First-principles data

Formula	Space group	Case	experiment	Functional	Calculated band-gap energy [eV]
tetragonal MnFeCo2	P4/mmm, tetragonal	-	-	r²SCAN	0.00
monoclinic Na2FeIO6	P21/c, monoclinic	-	-	HSE	3.08
NaAu(CN)2	R-3m	-	-	r2SCANh	3.14
tetragonal sodium perrhenate	I41/amd, tetragonal	-	-	r2SCAN+rVV10	4.47
KNaAg2O4	Pmmn	-	-	r²SCAN	1.12
monoclinic LiCo2O3	C2/m, monoclinic	-	-	HSE	3.12
elpasolite Rb2KInF6	-	-	-	DD-r2SCANH with spin-orbit coupling	11.25
monoclinic SrY2TiO6	P21, monoclinic	-	-	HSE	5.02
LiVAlH6	P-31c	-	-	r²SCAN	2.12
orthorhombic TlAlSiTe4	I222, orthorhombic	-	-	HSEsol	1.77
K2Pd2Sn	Immm	-	-	r²SCAN	0.00
tetragonal Mn3Fe5Co8	P4/mmm, tetragonal	-	-	r²SCAN	0.00
tetragonal Ba2LuO3Br	P4/nmm, tetragonal	-	-	HSE	4.88
tetragonal CaRu2Be2	I4/mmm, tetragonal	-	-	r²SCAN	0.00
tetragonal CoFe2Se4	I-42m, tetragonal	-	-	r2SCAN+rVV10	0.29
orthorhombic La3Ni2Pd2Zn4	Immm, orthorhombic	NSP calculation	-	r²SCAN	0.00
BaCdZn	Imm2	-	-	r²SCAN	0.00
tetragonal Na2ReO4Cl	P-4, tetragonal	-	-	HSE	4.37
tetragonal LiMgCo2H6	P4/mmm, tetragonal	-	-	r²SCAN	0.00
RbCrO2	I-42d	-	-	r²SCAN	0.00
BaBiScHfO6	F-43m	-	-	HSE	2.12
Mo2Mn4ZnAl	R-3m	-	-	GGA-PBE	0.00
AsSBr	P21/c	-	AsSBr (phase not stated): optical gap 2.67 eV (absorption edge)	HSE	2.86
K2S2O7	P1	-	-	GGA-PBEsol	5.30
tetragonal BaSrTa2O6	P4/mmm, tetragonal	-	-	r²SCAN	0.00
orthorhombic BeScAlS4	Pnma, orthorhombic	-	-	r2SCANh	2.42
RbInSn2Te6	P1	-	-	r²SCAN	1.35
orthorhombic TlLuHgSe3	Cmcm, orthorhombic	-	-	HSE	2.02
monoclinic Al2Si3O8F2	Cm, monoclinic	-	-	DD-r2SCANH	10.89
tetragonal CaCe(AsO4)2	I-4m2, tetragonal	-	-	HSE	3.27
orthorhombic thallium lead iodide	Cmcm, orthorhombic	-	band gap 2.3 eV	DD-RSH-CAM with spin-orbit coupling	2.41
tetragonal CdIn4I6	P4/mnc, tetragonal	start: r²SCAN	-	GW (G0W0 from r2SCAN)	2.40